Calculated properties

| crystal | case | method | remark | result |
|---|---|---|---|---|
| amorphous InGaZnO4 | Zn atom (bonded to 5 O; 3.70 Å from the defect) at interstitial H (charge +1; as a hydroxyl; nearest metals Zn at 2.2 Å, In at 2.5 Å, In at 2.6 Å, Ga at 2.6 Å and In at 2.7 Å) | LAK on r2SCAN geometries | such values missed their lab check; a learned potential made the glass | C_Q(⁶⁷Zn) -15.8 MHz |
| amorphous mixed oxide of indium, gallium and zinc in the atomic proportions 4:1:1 | In atom (with a share of the trapped electrons; neighbours O at 2.10, 2.22, 2.28 and 2.31 Å; nearest metal Ga at 2.90 Å; 1.8 Å from the defect) at an O vacancy (charge 0; the missing O was bonded to 3 In and 1 Ga; nearest metals Ga at 1.5 Å, In at 1.8 Å, In at 2.3 Å, In at 2.8 Å and In at 3.8 Å) | HSE06 on r2SCAN geometries | such values missed their lab check, which had only other elements; a learned potential made the glass | quadrupole coupling constant C_Q of ¹¹⁵In -309 MHz; η (EFG) 0.57 |
| CaF2-type cobalt disilicide | vacancy on the Co sublattice adjacent to substitutional Zn on the Co site, lowest-energy state along the hop path | RPBE | not checked against measurements | P_min, lowest principal value of the elastic dipole tensor P_ij (P > 0 for expansion) 1.4 eV; intermediate principal elastic dipole component (sign convention: positive = expansive) 3.4 eV; P_1 (elastic dipole principal values ordered P_1 ≥ P_2 ≥ P_3, positive for dilatation of the crystal) 4.0 eV |
| a-ZrO2/a-Al2O3 interface with a nearby oxygen vacancy | mixed Al/Zr coordination (3 Al, 1 Zr), 2.0 Å inside a-Al2O3 from interface 2 | HSE06 | one site in one model | total spin magnetic moment (q = 0) 0.00 μB; d_min(Al–Al) across the vacancy, q = 0 2.48 angstrom |